Crystal & Space group & System & Functional & Result & lab value \\
\hline
w-boron nitride & P6$_3$mc & +1.5% uniaxial strain along [0001] & HSE06@PBE & theoretical band gap 6.50 eV & unstrained BN (hexagonal, P63/mmc): band gap 6.5 eV (approximate value) \\
Hf$_2$Ti$_2$CrC$_5$ & R$\bar{3}$m & - & DFT (PBEsol) & lattice constant a 3.101 Å; lattice constant c 37.61 Å; density 8.984 g/cm³; mean distance to the nearest neighbour 2.162 Å; shortest distance from C to its first shell of neighbours 2.088 Å; longest distance from C to its first shell of neighbours 2.255 Å & - \\
Fe$_2$CoPd & Cmmm & +2% biaxial strain in the (010) plane & DFT (PBEsol) & longest distance from Fe to its first shell of neighbours 2.819 Å; strain normal to the (010) plane -3.395 % & - \\
CoBi2Te4 & - & sheet & DFT (PBE) & work function 4.11 eV & - \\